- BN (boron nitride), ultrathin sheet, isotropic in-plane strain of +3%: PET-MAD-S 1.6 (machine-learned potential) total energy per atom referenced to zero strain 44.90 meV/atom, average in-plane stress σ_2D (+ tensile, − compressive) 8.348 N/m
- LiMg6GaO8 (P4/mmm), +1% axial strain in the [110] direction: DFT-PBE total energy per atom referenced to zero strain 0.701 meV/atom, uniaxial normal stress (compression negative) 2.630 GPa